{"compound": "film of SrHfO3(001) on RbBr(110)", "method": "r2SCAN+rVV10 with HSE06 band edges", "valence offset (film less substrate) [eV]": 0.792, "conduction offset (film less substrate) [eV]": 1.17}